DFT results

Formula; Space group; Case; Functional; Remark; Result
otherwise H-passivated Si(001)-(2×1) surface; -; band of the symmetric Ge-H stretch of GeH3 bonded to Ge (2 modes per cell) at the reacting site after the step Ge2H6(g) → GeH3* + GeH3* (at neighbouring atoms of two dimers in one row (bare Ge and bare Ge)), 2.4 nm² surface cell; rev-vdW-DF2; the product may have lower forms; mean harmonic wavenumber weighted by IR intensity 2036 1/cm
In-Ga-Zn oxide (amorphous, 1:2:1 metal atomic ratio); -; "Ga atom (neighbours O at 1.81, 1.86 and 1.92 Å; H at 1.55 Å; nearest metal Zn at 2.99 Å; 1.55 Å from the defect) at an O vacancy holding one H (charge -1; as H on metal; the missing O was bonded to 3 In and 1 Ga; nearest metals Ga at 2.3 Å, In at 2.3 Å, In at 2.4 Å, In at 2.5 Å and Zn at 3.1 Å)"; r2SCAN; "such values missed their lab check; a learned potential made the glass; it may ionize in a larger cell; metals trap two of the electrons, and in HSE06 such forms are almost never as stable as charge +1; includes a lasting rearrangement of the glass"; "⁷¹Ga quadrupole coupling C_Q (eQV_zz/h) 23.7 MHz; quadrupolar asymmetry parameter ηQ 0.82"
SiH3OC(CH3)(CHC(CH3)(O)) on CoSi(100) terminated by both Co and Si; -; -; rev-vdW-DF2; a lower, chelated state may have been missed; "change in zero-point vibrational energy (ZPVE) upon adsorption -0.03 eV; net Bader charge of the adsorbate -0.85 e; change in work function due to adsorption of one adsorbate per 1.17 nm² -0.44 eV; top harmonic vibrational frequency of the adsorbed species 3066 1/cm"
bare monoclinic-phase HfO2 (-111) substrate; -; "Cl atom (in Cl3Hf; bonded to Hf, and to Hf of the surface; one of 2 alike) of the adsorbed product of the step HfCl4 → HfCl3* + Cl*, θ = 0.76 nm⁻²"; r²SCAN+rVV10; the product may have lower forms; "d_Cl-Hf 2.53 Å; Cl–Hf bond length to the surface 2.69 Å; height above the topmost non-hydrogen atom of the adsorbate-free surface 1.6 Å"
hydroxylated wz-ZnO(0001) (5.6 μ-OH nm⁻²); -; "Cl atom (in Cl3Si; bonded to Si; one of 3 alike) of reacted SiCl4 (split into Cl3Si (on O) and Cl (on Zn)), θ = 0.92 nm⁻²"; HSE06 ΔSCF on r²SCAN+rVV10 geometries; "not checked against measurements; the slab has an unscreened polarization field; other products may be lower"; Cl 2p3/2 BE shift (reference: Cl attached to Si in SiCl4 vapor) -3.13 eV
the aqueous equilibrium [Ga(H2O)6]³⁺ + C6H5O3⁻ ⇌ [Ga(C6H5O3)(H2O)4]²⁺ + 2 H2O; -; ligand, in any protonation state: maltolate; PBE0-D3(BJ)/SMD//B3LYP-D4 with 12 explicit outer waters; "the same calculation in ωB97M-V/SMD missed its lab check; the method's mean absolute error on like measurements is 2.2 log units"; log₁₀ K_bind (25 °C) 14.9
the gas-phase ion-pair formation e⁻ + HNEtMe → CH2NHMe⁺ + CH3⁻ + e⁻; -; parent molecule: ethylmethylamine; PBE0-D3(BJ)//ωB97X-D3(BJ); not checked against measurements; 0 K thermochemical threshold energy 9.35 eV
gas-phase protolysis Rh(CH2CHCHCH2)Cp + N2H4 → Rh(CH2CHCHCH2)(NH2NH) + CpH; -; -; PW6B95-D3(BJ)//ωB97X-D3(BJ); the same calculation in ωB97M-V missed its lab check on transition metals' reaction enthalpies; ΔHr(T = 298 K) 143.3 kJ mol⁻¹
SiHCl3 dissociation into SiHCl2 and Cl on CoSi2(111); -; -; non-spin-polarized r²SCAN+rVV10//rev-vdW-DF2 in VASP; "the same calculation in rev-vdW-DF2 missed its lab check; these minima needn't be the lowest"; "Ea (forward, from the last local minimum before the TS) 0.986 eV; reverse reaction barrier, Eb,rev, from the minimum reached by downhill relaxation from the TS to the product side 1.484 eV"
the gas-phase ion-pair formation e⁻ + TiCp(OH) → TiCp⁺ + OH⁻ + e⁻; -; -; CCSD(T)//ωB97X-D3(BJ); not checked against measurements; 0 K thermochemical threshold energy 9.42 eV
the gas-phase dissociation FeH → Fe + H; -; -; ωB97M-V//ωB97X-D3(BJ); not checked against measurements; bond dissociation energy (BDE) at 0 K 2.06 eV
BaPt4Ge12; Im-3, no. 204; r²SCAN geometry; HSE06 + Boltzmann transport with a constant mean free path; not checked against measurements; "three-axis-averaged transverse orbital Δρ/ρ(0) at Bℓ = 100 T nm (ℓ the mean free path) 5.2 %; three-axis-averaged transverse orbital Δρ/ρ(0) at Bℓ = 1000 T nm (ℓ the mean free path) 120 %; three-axis-averaged longitudinal orbital magnetoresistance at Bλ = 100 T·nm 2.6 %; three-axis-averaged longitudinal orbital magnetoresistance at Bλ = 1000 T·nm 36 %"
SbI2 + I channel of gas-phase SbI3 dissociation; -; -; r²SCAN-D4//ωB97X-D3(BJ); not checked against measurements; bond dissociation energy (BDE) at 0 K 2.03 eV
free-standing ZrO2 slab (parent phase: polar orthorhombic Pca21, orientation: (111), cation layers: 4); -; c-axis polarization, per 46 Å² cell: 1 extra F⁻ on the positive side, 1 F in place of O on the negative side; r²SCAN+rVV10; not checked against measurements; "mean Bader charge of the cations in cation layer 1 from the face the polarization points toward 2.67 e; mean Bader charge of the cations in cation layer 2 from the face the polarization points toward 2.68 e; mean Bader charge of the cations in cation layer 3 from the face the polarization points toward 2.69 e; mean Bader charge of the cations in cation layer 4 from the face the polarization points toward 2.67 e"
gaseous PdI2⁻; -; doublet, anion of: palladium diiodide; ωB97X-D3(BJ); -; zero-point vibrational energy 0.030 eV
fluorite CaF2; -; P_Ca; DD-RSH-CAM; this charge state isn't settled; "distance between P and its nearest neighbor F in the -2 charge state 1.71 Å; distance of the P atom from the lattice site, charge -2 1.07 Å; distance between P and its nearest neighbor Ca in the -4 charge state 2.66 Å; distance of the P atom from the lattice site, charge -4 1.34 Å; distance between P and its nearest neighbor Ca in the -5 charge state 2.79 Å; distance of the P atom from the lattice site, charge -5 1.29 Å"
alpha-GeTe; R3m, no. 160; Y_Ge, optimal growth conditions for doping, Y at -4.11 eV and Ge at 0 eV on a chemical-potential scale where the pure elements are 0; r²SCAN+rVV10 with HSE06 band edges; not checked against measurements; "formation energy (charge +1, Fermi level at VBM) 0.72 eV; defect formation energy E^f for a mid-gap Fermi level 1.08 eV"
a-Al2O3 with OH coverage of 7.2 nm⁻²; -; C atom (bonded to H, O and 2 C) of intact adsorbed AlMe2(OiPr), θ = 0.90 nm⁻²; HSE06 ΔSCF on r²SCAN+rVV10 geometries; "not checked against measurements; one small patch, and a learned potential made the glass; the surface is metastable, as it has a lower form; a bond of the surface opens"; C 1s CLS (zero at C attached to H, O and 2 C in gas-phase Me2AlOiPr) -0.22 eV
CHOH* → COH* + H* on the Sc/Si-terminated ScSi(010) surface (lattice constants c < a < b); -; -; RPBE//rev-vdW-DF2; "not checked against measurements; the program warned about an electronic state"; ΔEr (each adsorbed species calculated separately) 0.19 eV
Mo(110), with half a layer of O in threefold hollows (2×1); -; C atom (bonded to 4 C) of intact adsorbed tBuCOOH, coverage 0.89 per nm²; RPBE ΔSCF on r²SCAN+rVV10 geometries; "its lab check passed, but had no case like this; the hole is probably overscreened in this small cell"; C 1s binding energy (referenced to the Fermi level, calibrated to one measured line) 285.90 eV
threefold-coordinated As with a dangling bond, bonded to one As, one Ga and one In, near the interface of Al2O3 on the As-terminated In0.5Ga0.5As(001) surface; -; 1.4 Å into the In0.5Ga0.5As from interface 2, the lower As-terminated (001) face of In0.5Ga0.5As against Al2O3, total charge 0, reaction: among the atoms of As• + HF, a step that breaks As-H and forms As-H; LC-ωPBE; "one path at one site in one model; the dangling bond's spin starts on another atom; the products have a lower arrangement; not checked against measurements"; ΔE_rxn 0.04 eV
the aqueous cleavage of the Si-N bond of Si(NH2)2(OH)-NHSiH3 (a cluster model of silicon nitride) by HF with acetic acid; -; 3 further explicit waters, etchant at 1 mol/L, its parts already together, associative path; ωB97M-V/C-PCM//B3LYP-D4; this method missed its lab check; "ΔG(separated reactants → reactant complex) at 25 °C -13.1 kJ mol⁻¹; Gibbs free energy of the first transition state (Si-F bond formation) relative to the separated reactants at 25 °C 13.3 kJ mol⁻¹; ΔG for forming the first intermediate, an adduct, from the separate reactants at 25 °C -37.3 kJ mol⁻¹; G(INT2, adduct) − G(separated reactants) at 25 °C -57.1 kJ mol⁻¹; Gibbs energy ΔG of transition state 3 (silicon–oxygen bond formation) at 25 °C with respect to the reactants at infinite separation -24.2 kJ mol⁻¹; free energy of adduct intermediate IM3 with respect to the isolated reactants at 25 °C -47.6 kJ mol⁻¹"
gas-phase reaction ZnMe2 + H2S → ZnMe(SH) + CH4; -; -; PBE0-D3(BJ); "not checked against measurements; the barrier from the reactants' complex may be much higher"; "apparent enthalpy barrier of the single step at 298 K, relative to infinitely separated reactants 62.5 kJ mol⁻¹; entropy of activation at 298 K and 1 bar (elementary step, from separated reactants) -127 J/(mol K)"
gas-phase reaction Si(CH2SiMe3)F3 → SiF3 + CH2SiMe3; -; -; a collision-limit estimate on ωB97M(2)//PBE0-D3(BJ); not checked against measurements; "upper limit of log10 k∞ (k∞ in s⁻¹) at 200 °C -27.9; upper limit of log10 k∞ (k∞ in s⁻¹) at 300 °C -19.6; upper limit of log10 k∞ (k∞ in s⁻¹) at 400 °C -13.7"
CH3C(C)CH2 adsorbed on Ru(0001); -; -; rev-vdW-DF2; -; "net Bader charge of the adsorbate -0.62 e; change in work function due to adsorption of one adsorbate per 1.02 nm² -0.66 eV; top harmonic vibrational frequency of the adsorbed species 3016 1/cm"
gas-phase dissociation MoMe2 → MoMe + CH3; -; -; B2GP-PLYP-D3(BJ)//ωB97X-D3(BJ); not checked against measurements; bond dissociation energy (BDE) at 0 K 2.32 eV
gas-phase ion-pair formation e⁻ + Me2SO2 → CH3SO2⁻ + CH3⁺ + e⁻; -; parent molecule: dimethyl sulfone; r²SCAN-D4//ωB97X-D3(BJ); not checked against measurements; 0 K thermochemical threshold energy 10.64 eV
gaseous Mo(iPr-guan)(C3H7N)Cl3 (C3H7N has SMILES CC(C)[N-2]); -; from the crystal with space group P-1, 2 formula units per primitive cell, hypothetical packing copied from the W analogue, an ordered model of a disordered crystal; r²SCAN on an unrelaxed geometry taken from a crystal; -; energy of the S = 1 state relative to the S = 0 state 154 kJ/mol
hydroxylated hexagonal La2O3(0001) surface at a coverage of 10.0 OH nm⁻²; -; "C atom (in C6H18HfN3; bonded to 3 H and N; one of 6 alike) of the adsorbed product of the step O-H* + Hf(NMe2)4 → O-Hf(NMe2)3* + HNMe2, θ = 0.83 nm⁻²"; r²SCAN+rVV10; "one of several forms of this termination; the surface is metastable, as it has a lower form; the product may have lower forms"; "distance from C to its nearest bonded H neighbour 1.09 Å; largest bond length d(C–H) 1.11 Å; d_C-N 1.45 Å; height above the topmost non-hydrogen atom of the adsorbate-free surface 2.2 Å"
amorphous InGaZnO4 with a low mass density of 4.75 g cm⁻³; -; "O atom (bonded to 2 In and 1 Ga; 3.41 Å from the defect) at interstitial H (charge -1; as a hydroxyl; nearest metals In at 2.7 Å, In at 2.8 Å, In at 2.8 Å, Ga at 2.8 Å and Ga at 2.9 Å)"; r2SCAN; "not checked against measurements; a learned potential made the glass; it may ionize in a larger cell; metals trap two of the electrons, and in HSE06 such forms are almost never as stable as charge +1; includes a lasting rearrangement of the glass; without the cell's charged background, about 0.2 eV higher per unit of positive charge; with the core hole its sign may differ"; "O 1s binding energy shift in the initial-state approximation, relative to the O mean in the pristine film -0.48 eV; initial-state O 1s core-level shift (CLS) from the same atom's binding energy in the pristine structure 0.07 eV"
reaction Ir(C2H4)2(Cp)* → Ir(cyclo[CCHCHCHCH])(C2H4)2* + H* on Ir(211); -; -; optB88-vdW//rev-vdW-DF2; this method puts whole depositions too far uphill; ΔEr (each adsorbed species calculated separately) -1.86 eV
In-Ga-Zn oxide (amorphous, 5:1:6 metal atomic ratio); -; "O atom (bonded to 1 In and 3 Zn; 3.36 Å from the defect) at an O vacancy (charge 0; the missing O was bonded to 2 In, 1 Ga and 1 Zn; nearest metals Ga at 1.6 Å, In at 1.8 Å, Zn at 2.3 Å, In at 2.7 Å and In at 3.5 Å)"; r2SCAN; "such values missed their lab check; a learned potential made the glass"; "NQCC C_Q for ¹⁷O 3.57 MHz; quadrupolar asymmetry parameter ηQ 0.12"